DFT-r2SCAN gives Ag2Ca2SiO5 (P-1) a mass per unit volume of 4.82 g/cm^3, an energy above the convex hull of competing phases of 34 meV/atom and an energy of cohesion of 5.22 eV per atom.
DFT-r2SCAN gives Bi4Ba3 (C2/m) (spin-unpolarized) a mass per unit volume of 7.37 g/cm^3, an energy of cohesion of 3.14 eV per atom and a Fermi-level density of states of 0.531 per eV per atom.
DFT-r2SCAN predicts that NbTaO4 (P2_1) has a mass per unit volume of 8.00 g/cm^3, an energy above the convex hull of competing phases of 47 meV/atom and an energy of cohesion of 7.13 eV per atom.
r2SCAN+U gives MnSrSiO5 (Cmce) a mass per unit volume of 4.74 g/cm^3.
r2SCAN+rVV10 gives CoCu2GeAs3 (P4/nmm) a mass per unit volume of 6.98 g/cm^3, an energy above the convex hull of competing phases of 207 meV/atom, an energy of cohesion of 3.75 eV per atom and a Fermi-level density of states of 0.36 per eV per atom.
DFT-r2SCAN gives VHfCuO5 (Pnma) a mass per unit volume of 5.95 g/cm^3, an energy above the convex hull of competing phases of 75 meV/atom and an energy of cohesion of 6.20 eV per atom.
r2SCAN+rVV10 gives MgGeBi2 (P-3m1) a mass per unit volume of 7.42 g/cm^3, an energy above the convex hull of competing phases of 56 meV/atom, an energy of cohesion of 2.82 eV per atom and a Fermi-level density of states of 0.15 per eV per atom.
DFT-r2SCAN predicts that Zr2OsIrSb (P3m1) has a mass per unit volume of 11.46 g/cm^3 and an energy of cohesion of 6.48 eV per atom.
DFT-r2SCAN predicts that ZrCoNi4 (F-43m) has a mass per unit volume of 8.61 g/cm^3, an energy above the convex hull of competing phases of 29 meV/atom, an energy of cohesion of 5.12 eV per atom and a Fermi-level density of states of 0.62 per eV per atom.
r2SCAN+rVV10 predicts that Au21C10Se10 (P1) (spin-unpolarized) has a mass per unit volume of 11.04 g/cm^3, an energy of cohesion of 4.45 eV per atom and a Fermi-level density of states of 0.185 per eV per atom.
DFT-r2SCAN predicts that Mg2ScSi2 (P4/mmm) has a mass per unit volume of 2.62 g/cm^3, an energy above the convex hull of competing phases of 224 meV/atom, an energy of cohesion of 3.60 eV per atom and a Fermi-level density of states of 0.34 per eV per atom.
DFT-r2SCAN gives Mo2InN3 (R-3m) a mass per unit volume of 8.25 g/cm^3, an energy above the convex hull of competing phases of 195 meV/atom, an energy of cohesion of 4.93 eV per atom and a Fermi-level density of states of 0.21 per eV per atom.